Calculated properties

GGA-PBEsol run on single hafnium atom on the (100) face of rhodium (remark: the same calculation in r2SCAN+rVV10 missed its lab check on metal adatoms) finished: adsorption energy from the free atom (negative if bound) = -8.794 eV
rev-vdW-DF2 run on single Bi adatom on uncoated RuAl(110) (remark: the same calculation in r2SCAN+rVV10 missed its lab check on metal adatoms) finished: adsorption energy from the free atom (negative if bound) = -3.966 eV
rev-vdW-DF2 run on isolated Fe adatom on the clean (010) surface of NiSi (space group Pnma, shortest axis b) (remark: the same calculation in r2SCAN+rVV10 missed its lab check on metal adatoms; probably depends on the cell's size; functionals disagree on its spin; the thin slab distorts; the surface is metastable, as it has a lower form) finished: adsorption energy from the free atom (negative if bound) = -4.938 eV
rev-vdW-DF2 run on single-atom Sn on monolayer h-BN (remark: the same calculation in r2SCAN+rVV10 missed its lab check on metal adatoms) finished: adsorption energy from the free atom (negative if bound) = -0.518 eV
HSE06+D3(BJ)//r²SCAN+rVV10 run on a single In adatom on bare β-Si3N4(0001) (remark: the same calculation in r2SCAN+rVV10 missed its lab check on metal adatoms; the adatom is metastable, as it's lower once it enters or rearranges the surface; the surface is metastable, as it has a lower form) finished: adsorption energy from the free atom (negative if bound) = -3.075 eV
rev-vdW-DF2 run on single Ru adatom on 1.5%-biaxially-tensile-strained monolayer WSe2 (remark: the same calculation in r2SCAN+rVV10 missed its lab check on metal adatoms) finished: adsorption energy from the free atom (negative if bound) = -2.602 eV
RPBE run on a single B adatom on bare TaC(100) (remark: not checked against measurements) finished: adsorption energy from the free atom (negative if bound) = -4.512 eV
r²SCAN+rVV10 run on a single In adatom on diamond(111), with one H on each top C atom (remark: this method missed its lab check on metal adatoms) finished: adsorption energy from the free atom (negative if bound) = -0.325 eV
HSE06+D3(BJ)//r²SCAN+rVV10 run on single Pt atom adsorbed on the bare (-111) surface of monoclinic HfO2 (remark: the same calculation in r2SCAN+rVV10 missed its lab check on metal adatoms; the adatom is metastable, as it's lower once it enters or rearranges the surface) finished: adsorption energy from the free atom (negative if bound) = -2.840 eV
GGA-PBEsol run on Co monomer on Mo(110) with a quarter of the first-layer atoms replaced by Ti (remark: the same calculation in r2SCAN+rVV10 missed its lab check on metal adatoms; functionals disagree on its spin; the added element's arrangement is assumed) finished: adsorption energy from the free atom (negative if bound) = -5.225 eV
GGA-PBEsol run on a single Ag adatom on W(211) (remark: the same calculation in r2SCAN+rVV10 missed its lab check on metal adatoms) finished: adsorption energy from the free atom (negative if bound) = -3.465 eV
RPBE run on single antimony atom on the (0001) face of zirconium (remark: not checked against measurements; the program warned about an electronic state; the slab's magnetism may be an artefact) finished: adsorption energy from the free atom (negative if bound) = -3.930 eV
r²SCAN+rVV10 run on a single Mn adatom on monolayer WS2 under 3% of biaxial tension (remark: this method missed its lab check on metal adatoms; may depend on the cell and k-mesh; functionals disagree on its spin) finished: adsorption energy from the free atom (negative if bound) = -0.940 eV
r²SCAN+rVV10 run on isolated Cu atom on Co(0001) precovered with 1/4 monolayer of Cl (remark: this method missed its lab check on metal adatoms; a lower site may have been missed; the adatom is metastable, as it's lower once it enters or rearranges the surface; the added element's arrangement is assumed) finished: adsorption energy from the free atom (negative if bound) = -3.015 eV
RPBE run on single tungsten atom on the (110) face of niobium (remark: the same calculation in r2SCAN+rVV10 missed its lab check on metal adatoms) finished: adsorption energy from the free atom (negative if bound) = -5.572 eV
r²SCAN+rVV10 run on a single Ru adatom on Au(111) under 1.5% of biaxial tension (remark: this method missed its lab check on metal adatoms) finished: adsorption energy from the free atom (negative if bound) = -3.397 eV
r²SCAN+rVV10 run on a single Ti adatom on Ag(100) (remark: this method missed its lab check on metal adatoms) finished: adsorption energy from the free atom (negative if bound) = -2.795 eV
r²SCAN+rVV10 run on adsorbed Pt monomer on compressively strained Cu(110) (1.5%, biaxial) (remark: this method missed its lab check on metal adatoms) finished: adsorption energy from the free atom (negative if bound) = -5.831 eV
GGA-PBEsol run on a single Al adatom on Ta(110) under 3% of biaxial compression (remark: the same calculation in r2SCAN+rVV10 missed its lab check on metal adatoms) finished: adsorption energy from the free atom (negative if bound) = -3.903 eV
RPBE run on Cu monomer on Al(111) with a quarter of the first-layer atoms replaced by In (remark: the same calculation in r2SCAN+rVV10 missed its lab check on metal adatoms; the adatom is metastable, as it's lower once it enters or rearranges the surface; the added element's arrangement is assumed) finished: adsorption energy from the free atom (negative if bound) = -2.635 eV
RPBE run on one Cu atom adsorbed on two epitaxial Cu monolayers constrained to the in-plane lattice of their Pt(111) substrate (remark: the same calculation in r2SCAN+rVV10 missed its lab check on metal adatoms; it's partly embedded in the top layer; the added element's arrangement is assumed) finished: adsorption energy from the free atom (negative if bound) = -2.325 eV
r²SCAN+rVV10 run on Cu adatom on single-layer 1T-ZrS2 (remark: this method missed its lab check on metal adatoms; may depend on the cell and k-mesh) finished: adsorption energy from the free atom (negative if bound) = -3.283 eV
rev-vdW-DF2 run on isolated Re adatom on Cl-passivated Si(111) with one Cl per top-layer Si atom (remark: the same calculation in r2SCAN+rVV10 missed its lab check on metal adatoms) finished: adsorption energy from the free atom (negative if bound) = -3.943 eV
HSE06+D3(BJ)//r²SCAN+rVV10 run on a single N adatom on bare GaAs(110) (remark: not checked against measurements; the adatom is metastable, as it's lower once it enters or rearranges the surface) finished: adsorption energy from the free atom (negative if bound) = -2.576 eV